When oxygen adatom on oxygen-precovered iridium (211) (9.1 × 10¹⁴ preadsorbed atoms/cm²) (periodic surface cell of 1.09 square nanometres) is calculated with rev-vdW-DF2 (remark: the layer rearranges into a higher form than its reference, and a lower one may exist; the layer has a lower arrangement that the search missed; the search may have missed a lower arrangement of the layer), the Bader charge on the adsorbate (net) is -0.67 e, the adsorption-induced work function shift Δφ is 0.03 eV and the maximum harmonic vibrational wavenumber of the adsorbate is 613 cm-1. When CH3 adsorbate on RuSi(110) in the CsCl structure, terminated by both Ru and Si, carrying 14.4 preadsorbed Si per nm² (periodic surface cell of 0.97 square nanometres) is calculated with rev-vdW-DF2 (remark: the surface itself rearranges; the layer rearranges into a higher form than its reference, and a lower one may exist), the Bader charge on the adsorbate (net) is -0.64 e, the adsorption-induced work function shift Δφ is -0.13 eV and the maximum harmonic vibrational wavenumber of the adsorbate is 3019 cm-1. When atomic N adsorbed on bare GaP(110) (coverage 0.80 per nm²) is calculated with r2SCAN+rVV10 (remark: a bond of the surface opens), the Bader charge on the adsorbate (net, positive for electron loss) is -1.73 e, the adsorbate-induced shift of the vacuum level is -0.05 eV and the modulus of the adsorbate's Hirshfeld-projected spin magnetic moment is 0.26 μ_B. We ran rev-vdW-DF2 on Ru(chd) adsorbed on Ru(10-15) precovered with 11.8 O per nm² (1.35 nm² cell, chd: 1,3-cyclohexadiene) (remark: the layer rearranges into a higher form than its reference, and a lower one may exist; the search may have missed a lower arrangement of the layer) and found that its Bader charge on the adsorbate (net) is 0.67 e, its adsorption-induced work function shift Δφ is -1.14 eV and its maximum harmonic vibrational wavenumber of the adsorbate is 3103 cm-1. When Al(N(CH3)2)(acac) adsorbed on Al-terminated Ni2Al3(10-11) (acac: acetylacetonate) is calculated with rev-vdW-DF2, the Bader charge on the adsorbate (net) is -1.23 e, the Δφ on adsorption at 1.93 nm² per adsorbate is -0.52 eV and the maximum harmonic vibrational wavenumber of the adsorbate is 3062 cm-1. We ran rev-vdW-DF2 on Si2H6 adsorbed on Si-terminated tetragonal WSi2(112) precovered with 16.9 F per nm² (1.24 nm² cell) (remark: the surface itself rearranges; the layer rearranges into a lower form than its reference; the layer has a lower arrangement that the search missed; may include a further rebuilding of the surface) and found that its Bader charge on the adsorbate (net) is 0.05 e, its adsorption-induced work function shift Δφ is -0.12 eV and its maximum harmonic vibrational wavenumber of the adsorbate is 2172 cm-1. When CHC adsorbed on the mixed aluminum/cobalt-terminated (110) face of CoAl already covered with 6.6 oxygen atoms per square nanometer (periodic surface cell of 0.91 square nanometres) is calculated with rev-vdW-DF2, the Bader charge on the adsorbate (net) is -1.27 e, the adsorption-induced work function shift Δφ is -0.23 eV and the maximum harmonic vibrational wavenumber of the adsorbate is 3107 cm-1. When MoO2I adsorbed on Mo(110) with an C precoverage of 8.9 nm⁻² (periodic surface cell of 1.12 square nanometres) is calculated with rev-vdW-DF2 (remark: the surface itself rearranges; the layer rearranges into a higher form than its reference, and a lower one may exist; the layer has a lower arrangement that the search missed; may include a further rebuilding of the surface), the Bader charge on the adsorbate (net) is -1.55 e and the adsorption-induced work function shift Δφ is -0.35 eV. We ran r2SCAN+rVV10 on NH2 adsorbed on Ge(100)-(2×1), with one SH and one H on each dimer, and every SH on the same side of the row (coverage 0.78 per nm², intact) (remark: at best metastable, as a reacted form is lower in r2SCAN+rVV10; a bond of the surface opens) and found that its Bader charge on the adsorbate (net, positive for electron loss) is -0.47 e, its adsorbate-induced shift of the vacuum level is -0.18 eV and its modulus of the adsorbate's Hirshfeld-projected spin magnetic moment is 0.03 μ_B. We ran rev-vdW-DF2 on CH4 adsorbed on Al/Rh-terminated RhAl(110) precovered with 7.9 CH3 per nm² (1.01 nm² cell) and found that its Bader charge on the adsorbate (net) is 0.00 e, its adsorption-induced work function shift Δφ is -0.03 eV and its maximum harmonic vibrational wavenumber of the adsorbate is 3060 cm-1. When CF2 adsorbed at a fluorinated α-Al2O3(0001) surface carrying 5.1 singly coordinated and 5.1 bridging F atoms per nm² (associative (non-dissociative) adsorption at 0.73 nm⁻²) is calculated with r2SCAN+rVV10, the Bader charge on the adsorbate (net, positive for electron loss) is 0.00 e and the adsorbate-induced shift of the vacuum level is -0.74 eV. When (CH3)3SiH on the clean Pd(111) surface (associative (non-dissociative) adsorption at 0.95 nm⁻²) is calculated with r2SCAN+rVV10 (remark: at best metastable, as a reacted form is lower in r2SCAN+rVV10), the Bader charge on the adsorbate (net, positive for electron loss) is 0.02 e and the ΔWF on adsorption is -0.30 eV. We ran rev-vdW-DF2 on TaCl adsorbed on aluminum-terminated Al3Ta(110) after deposition of 17.2 at./nm² of aluminum (periodic surface cell of 1.4 square nanometres) (remark: the surface itself rearranges) and found that its Bader charge on the adsorbate (net) is -0.77 e, its adsorption-induced work function shift Δφ is 0.32 eV and its maximum harmonic vibrational wavenumber of the adsorbate is 364 cm-1. When CH3 adsorbed on Si-terminated MnP-type RhSi(011) (axes b < a < c) precovered with 8.8 CH3 per nm² (periodic surface cell of 1.58 square nanometres) is calculated with rev-vdW-DF2 (remark: the layer rearranges into a lower form than its reference; the search may have missed a lower arrangement of the layer), the Bader charge on the adsorbate (net) is -0.20 e, the adsorption-induced work function shift Δφ is -0.04 eV and the maximum harmonic vibrational wavenumber of the adsorbate is 3142 cm-1. We ran rev-vdW-DF2 on SiH2CH3 adsorbed on Co/Si-terminated CoSi(100) precovered with 1.9 (Cp) per nm² (1.56 nm² cell) and found that its Bader charge on the adsorbate (net) is 0.07 e, its adsorption-induced work function shift Δφ is -0.07 eV and its maximum harmonic vibrational wavenumber of the adsorbate is 3009 cm-1. We ran rev-vdW-DF2 on a Ti(CH2) surface species on C54-TiSi2(131) with Si and Ti in the outermost layer (axis lengths a < b < c) and found that its Bader charge on the adsorbate (net) is -0.11 e, its Δφ on adsorption at 1.11 nm² per adsorbate is -0.52 eV and its maximum harmonic vibrational wavenumber of the adsorbate is 2983 cm-1.